[v2-sregTM] CdZn2Se3 (I-4m2), neutral native Zn interstitial (Zn_i), 30 atoms/cell: computed widest gap near the Fermi level = 0.759 eV, computed gap between filled and empty levels = 0.759 eV
[r2SCAN+SOC] TiRh2Sn (I4/mmm), neutral vacancy on the Rh sublattice (VRh), 32 atoms/cell (remark: doubtful: the average over energy may be far from the value at the Fermi level itself, and can even change the other way): density of states within about 0.4 eV of the Fermi level = 0.430 states/eV per atom
[DFT-HSE06] Mg3RhCu2In3, slab model of the (10-10) surface, ca. 13 Å thick, in the ordered crystal's own setting, outermost In sites occupied by Hg: computed band gap = 0.00 eV
[DFT-r2SCAN] TaNbN2 (P-6m2), (11-20) surface, 4.4 Å film: density of states within about 0.2 eV of the Fermi level = 0.788 states/eV per atom
[PET-OMAD-S (machine-learned potential)] CdGePAs (I212121): formation energy = -0.07 eV/atom
[optPBE-vdW] Cd3ZnSTe3 (R3m) (remark: doubtful: it includes the strain energy of another functional's geometry): formation energy = -0.48 eV/atom
[DFT-HSE06] β-CoGa, Ca on the Ga site (CaGa), x_Ca = 25%: density of states within about 0.4 eV of the Fermi level = 0.230 states/eV per atom
[DFT-PBEsol] Hf2Pt3 (001) (I4/mmm), 14.6 Å thick: surface energy = 2.32 J/m2